DFT results

Q: What does r2SCAN+U fit to orders, Monte Carlo give for K2Co2O5 (potassium cobalt oxide) (C2/c, monoclinic) (transition: Néel)?
A: The Néel temperature from energy mapping is 964 K.

Q: What does r2SCAN give for K3RuO4 (potassium ruthenium oxide) (P-1, triclinic)?
A: The volume per atom is 17 Å^3/atom.

Task: estimate the PBE result for LaScNi4B4 (C2).
Answer: calculated band-gap energy 0.0 eV

Q: What does r2SCAN+U give for FeNF3 (I41md, tetragonal)?
A: The formation energy is -2.1 eV/atom.